compound, case, method, remark, result
polar orthorhombic (Pca21) HfO2 with Al on 6.25% of the cation sites and V on 6.25% of the cation sites, "stress-free, one quasi-random Hf28Al2V2O64 cell, single domain, axis 1 the long one and 3 along the polarization as counted from fluorite", DFT (LDA), not checked against measurements, piezoelectric constant e33 -1.78 C/m2; piezoelectric constant e31 -2.27 C/m2; piezoelectric constant e32 -1.73 C/m2; piezoelectric constant e15 -0.26 C/m2; piezoelectric constant e24 0.88 C/m2
amorphous Ga-Zn-O with Ga:Zn = 2:1, "O atom (bonded to 1 Ga and 3 Zn; 3.75 Å from the defect) at interstitial H (charge -1; as H on metal; nearest metals Zn at 1.7 Å, Zn at 1.8 Å, Zn at 1.9 Å, Ga at 3.1 Å and Ga at 3.5 Å)", LAK on r²SCAN geometries, such values missed their lab check; a learned potential made the glass; usually not the lowest form at this charge; includes a lasting rearrangement of the glass, NQCC C_Q for ¹⁷O 3.08 MHz
the Σ11 (332)[1-10] symmetric tilt grain boundary in CsCl-type IrAl, -, DFT (r2SCAN), -, distance from the center of the largest interstitial hole to the nearest nucleus 2.03 Å
gas-phase ion-pair formation e⁻ + SiCl3(NMe2) → SiCl3⁻ + NMe2⁺ + e⁻, -, r²SCAN-D4//ωB97X-D3(BJ), "not checked against measurements; a ground state's spin is unsure; the ion is taken intact, though it has a lower isomer", 0 K thermochemical threshold energy 9.69 eV
a-InGaZnO4 cooled at a rate of 3 × 10¹² K/s, "O atom (bonded to 1 Ga and 2 Zn; 3.70 Å from the defect) at an O vacancy holding one H (charge -1; as H on metal; the missing O was bonded to 1 In and 2 Ga; nearest metals Ga at 1.6 Å, In at 1.6 Å, Ga at 2.2 Å, In at 3.1 Å and Ga at 3.6 Å)", DFT (r2SCAN), "such values missed their lab check; a learned potential made the glass; metals trap two of the electrons, and in HSE06 such forms are almost never as stable as charge +1", NQCC C_Q for ¹⁷O 5.05 MHz; electric field gradient asymmetry parameter 0.30
gas-phase abstraction pathway from NiCl2 + H to NiCl + HCl, -, transition-state theory with Eckart tunneling on PW6B95-D3(BJ)//ωB97X-D3(BJ), "not checked against measurements; in ωB97M-V at 300 °C it's limited by collisions, so only an upper bound; overstated, as the saddle lies below the reactants", log10(k∞/cm³ molecule⁻¹ s⁻¹) at 100 °C -8.7; log10(k∞/cm³ molecule⁻¹ s⁻¹) at 200 °C -8.6; log10(k∞/cm³ molecule⁻¹ s⁻¹) at 300 °C -8.6; log10(k∞/cm³ molecule⁻¹ s⁻¹) at 400 °C -8.5
monoclinic (P21/c) Hf0.5Zr0.5O2 with La on 12.5% of the cation sites and compensating vacancies on 3.12% of the O sites, "clamped to the polar phase's (111) plane at +2% biaxial strain, in its own lowest orientation, one quasi-random Hf14Zr14La4O62 cell", DFT (PBEsol), not checked against measurements, shortest cell edge in the pseudocubic setting 5.047 Å; bpc (apc ≤ bpc ≤ cpc) 5.186 Å; largest pseudocubic lattice parameter 5.357 Å
slab of Si0.5Ge0.5(100)-(2×1) with each dimer atom's dangling bond saturated by one Cl and a further 13.1 O atoms adsorbed per nm², 1.23 nm² cell, rev-vdW-DF2//r²SCAN+rVV10, "a rebuilt layer, which a real surface needn't reach; one random arrangement of the alloy; r2SCAN+rVV10 missed its lab check on level shifts", "E_vac(modified) − E_vac(unmodified), each relative to the potential deep in the slab -0.64 eV"
an N dangling bond (backed by two Si) with added H near the interface of Si3N4 on Si(001), 4.2 Å into the amorphous Si3N4 from interface 2, hybrid DFT (HSE06), one site in one model; shallow levels aren't counted; a lower structure may be missing, stable charge state throughout the Si band gap 0.00 e
(10-10)-oriented 180° domain wall in Al0.833Zn0.083Ti0.083N with the wurtzite structure, "the zigzag inversion boundary IDB*, one random arrangement of 216 sites", r²SCAN+rVV10, -, single-domain lattice constant a 3.136 Å; single-domain lattice parameter c 4.990 Å
La_Hf defect in a W(110)/monoclinic HfO2(010)/W(110) capacitor (O excess of 5.6 nm⁻²), "2.7 Å from the electrode's outer plane at interface 1, at a site bonded to 6 O, 9.4×10¹³ per cm²", LAK, one site in one model, defect-to-electrode electron transfer (Bader charge analysis) -0.39; net atomic charge of La from Bader analysis 2.05 e
reaction Ru(CO)* → Ru* + CO* on Al-terminated RuAl(100), -, optB88-vdW//rev-vdW-DF2, the same calculation in rev-vdW-DF2 missed its lab check, Ea from the adsorbed reactant 1.91 eV